Computed values

r2SCAN+rVV10 gives In4BiTe2 (space group I41/amd) a formation energy of -0.14 eV per atom.

r2SCAN+U+rVV10 shifted to the HSE06 gap predicts that Na2PbVBr6 (space group R3) has a direct-transition absorption onset at α = 1 × 10⁴ cm⁻¹ of 3.61 eV, a computed onset energy in excess of the band gap E_g of 0.22 eV, a direct-transition absorption onset at α = 10 × 10⁴ cm⁻¹ of 4.38 eV, a direct contribution to the absorption coefficient at 589 nm of 0.00 per μm and a η_max of an ideal 0.5 μm thick solar cell (direct transitions only) of 0.8 %.